First-principles data

Compound; System; Theory; Remark; Result
aqueous conversion of [Co(SO4)(OH)(H2O)4]⁻ (octahedral, quartet, ligand bound by 1 sulfuryl O) to [Co(SO4)(OH)(H2O)2]⁻ (tetrahedral, quartet, ligand bound by 1 sulfuryl O); "balanced by liquid water; ligand, in any protonation state: sulfate"; PBE0-D3(BJ)/SMD//B3LYP-D4 with no outer waters; not checked against measurements; Gibbs energy change under standard-state conditions at 25 °C -4.0 kJ/mol
Nb substituting for Hf at the 180° domain wall on (010) in ferroelectric orthorhombic (Pca2_1) HfO₂; with the tetragonal pattern kept and the polar layers in register, charge +1, defect at (0, 0, 0) of the non-polar parent's cell, one defect per 53 Å² of wall; PBEsol on r²SCAN+rVV10 geometries; "not checked against measurements; uncorrected for its images' field, which can attract the wall"; "defect–wall interaction energy, with attraction counted as positive 0.213 eV; abs(ΔE) between the two domains 0.001 eV"
chlorine incorporated in place of oxygen in an amorphous In-Ga-O network (In-to-Ga ratio of 3 to 1); at an O site originally bonded to Ga at 1.97 Å, In at 2.12 Å, In at 2.19 Å, In at 2.32 Å; r2SCAN; "a learned potential made the glass; not checked against measurements; one site in one model"; reaction energy for filling the oxygen vacancy with ½Cl₂ (charge state +2 → +1, Fermi level at the CBM, negative if favorable) -0.59 eV
reaction Co(Me-amd)* + H* → Co* + HMe-amd* on Si-terminated CoSi2(111); HMe-amd: N,N'-dimethylacetamidine, Me-amd: N,N'-dimethylacetamidinate; optB88-vdW//rev-vdW-DF2; "the same calculation in rev-vdW-DF2 missed its lab check; only an estimate, as no saddle converged"; E_act vs. separately adsorbed reactants 1.04 eV
the reaction SiC* → C* + Si* on Ru(10-15); -; harmonic transition-state theory on rev-vdW-DF2; this method missed its lab check on barriers; "log10 of the forward rate constant in s⁻¹ at 200 °C 11.3; log10 of the forward rate constant in s⁻¹ at 300 °C 11.6; log10 of the forward rate constant in s⁻¹ at 400 °C 11.7; log₁₀(k_−1/s⁻¹), reverse step, per site with θ = 1 for each reacting adsorbate, T = 300 °C 3.2"
C₆H₆ adlayer on the Si-terminated C49-TiSi₂(021) surface (a < c < b); 1.9 nm² cell; rev-vdW-DF2; "the surface itself rearranges; at best metastable in rev-vdW-DF2; a forced packing, past saturation"; "eΦ at an adsorbate coverage of 3.2 per nm² 4.10 eV; Bader net charge per adsorbed species (mean) at 3.2/nm² -0.61 e"
a-SiO₂ (4.1 OH/nm²); reaction O-H* + CoCp(CO)2 → O-Co(CO)2* + CpH (CoCp(CO)2 = dicarbonyl(cyclopentadienyl)cobalt), 1.45 nm² cell; rev-vdW-DF2//r²SCAN+rVV10; "r2SCAN+rVV10 missed its lab check on barriers; a lower path may exist; one patch of a glass that a learned potential made; other bonds change too; the slab has a lower form"; "ΔE‡ (from the adsorbed state) 1.98 eV; ETS relative to the separated reactants 1.16 eV"
bare NiAl (110) substrate; "Ti atom (in I3Ti; bonded to 3 I, and to Ni of the surface) of reacted TiI4 (split into I3Ti (on Ni) and I (on Al and Ni)), coverage 1.08 per nm²"; r²SCAN on r²SCAN+rVV10 geometries; other products may be lower; "ground-state QTAIM charge of Ti 1.49 e; q_Bader(Ti) with the core hole (hole charge included) 1.10 e; increase in the adsorbate's Bader electron population with the core hole (an overestimate of the charge transfer) 1.23"